Calculated properties

When Ca4O3 in P-43m is calculated with AM05, the formation energy is -2.45 eV per atom. We ran DFT-r2SCAN on Cs2Li4Br5Cl in I-42m (+2.4% shear strain between [100] and [001]) and found that its calculated E_g is 5.37 eV. When ordered Ta0.5Nb0.5Mo2 in P-3m1 is calculated with RPA@r²SCAN, the formation energy is -0.10 eV per atom. We ran DFT-PBEsol on Ba2CdTe2F2 in P-4m2 and found that its calculated E_g is 1.73 eV.